{"compound": "near-interface C_Si defect in SiO2/4H-SiC(11-20)", "system": "at a depth of 0.6 Å in amorphous SiO2 from interface 2, with 1 C and 3 O nearest neighbors", "method": "HSE06", "remark": "one site in one model", "total spin magnetic moment (q = +1) [μB]": 1, "shortest bond distance from the C atom, to a neighbouring O, charge state +1 [angstrom]": 1.265, "q_IAO(C), charge state +1 [e]": 0.78, "maximum on-site spin moment from Hirshfeld partitioning, on C, charge state +1 [μB]": 0.58}